Simulation summary

Crystal & Symmetry & Case & Functional & Result \\
\hline
CuRu$_2$Zn & P4mm & - & PBEsol & resistivity times mean free path, ρλ (mean over directions) 10.85 10⁻¹⁶ Ω m²; resistivity times mean free path, ρλ (in the basal plane) 8.271 10⁻¹⁶ Ω m²; resistivity times mean free path, ρλ (along c) 28.79 10⁻¹⁶ Ω m²; Poisson's ratio (Hill average) 0.282; longitudinal speed of sound in a polycrystal 5.770 km/s; transverse speed of sound in a polycrystal 3.180 km/s \\
InNi$_2$Sn & P4/mmm & lattice parameters set to PdNi$_2$Sn values & PBEsol & resistivity times mean free path, ρλ (mean over directions) 9.456 10⁻¹⁶ Ω m²; resistivity times mean free path, ρλ (in the basal plane) 9.538 10⁻¹⁶ Ω m²; resistivity times mean free path, ρλ (along c) 9.297 10⁻¹⁶ Ω m² \\
C$_2$LuTa & R$\bar{3}$m & - & PBEsol & resistivity times mean free path, ρλ (mean over directions) 27.03 10⁻¹⁶ Ω m²; resistivity times mean free path, ρλ (in the basal plane) 29.42 10⁻¹⁶ Ω m²; resistivity times mean free path, ρλ (along c) 23.26 10⁻¹⁶ Ω m²; Poisson's ratio (Hill average) 0.197; longitudinal speed of sound in a polycrystal 6.043 km/s; transverse speed of sound in a polycrystal 3.712 km/s \\
ordered RuNiGe$_{0.5}$Si$_{0.5}$ & P4mm & lattice parameters set to Pt$_2$Ni$_2$GeSi values & r2SCAN & resistivity times mean free path, ρλ (mean over directions) 20.22 10⁻¹⁶ Ω m²; resistivity times mean free path, ρλ (in the basal plane) 19.88 10⁻¹⁶ Ω m²; resistivity times mean free path, ρλ (along c) 20.94 10⁻¹⁶ Ω m² \\